Computed values

lithium magnesium borate (space group P-6); r²SCAN; density ρ: 2.64 g/cm3; cohesive energy (E_coh): 5.71 eV/atom
TiMn3P2 (space group P21/m); r²SCAN; density ρ: 5.95 g/cm3; formation energy with respect to competing phases: 20 meV atom⁻¹; cohesive energy (E_coh): 4.31 eV/atom; total DOS at the Fermi energy: 0.55 per eV per atom
SbB3O6 (space group C2); r²SCAN+rVV10; density ρ: 3.89 g/cm3; formation energy with respect to competing phases: -23 meV atom⁻¹; cohesive energy (E_coh): 6.20 eV/atom
europous bromide (space group Fm-3m); r²SCAN+rVV10; density ρ: 5.34 g/cm3; formation energy with respect to competing phases: 31 meV atom⁻¹; cohesive energy (E_coh): 4.08 eV/atom [experimental value: EuBr2 (P4/n): density 5.44 g/cm³]
LaIr3Si2 (space group Imma); r²SCAN; density ρ: 12.84 g/cm3; cohesive energy (E_coh): 6.81 eV/atom; total DOS at the Fermi energy: 0.21 per eV per atom
Li2Mn5F12 (space group C2/m); PBE; density ρ: 3.42 g/cm3; formation energy with respect to competing phases: 47 meV atom⁻¹; cohesive energy (E_coh): 4.34 eV/atom
ThI2Br2 (space group I41md); r²SCAN+rVV10; density ρ: 5.90 g/cm3; formation energy with respect to competing phases: 44 meV atom⁻¹; cohesive energy (E_coh): 4.09 eV/atom
TlCuS (space group Pnma); r²SCAN; density ρ: 6.94 g/cm3; formation energy with respect to competing phases: 27 meV atom⁻¹; cohesive energy (E_coh): 3.31 eV/atom